Crystal	Symmetry	Theory	Result
KCN	#44	r2SCAN	volume 23 Å³ per atom
AgRbBr2	#63	HSE06	calculated least direct gap 3.25 eV
WScC2	#194	PBEsol	density 9.67 g/cm³; states at Fermi level 0.72 per eV per atom
WKO3	#221	r2SCAN	density 7.45 g/cm³; energy above competing phases -18 meV/atom; cohesive energy 5.80 eV/atom; states at Fermi level 0.20 per eV per atom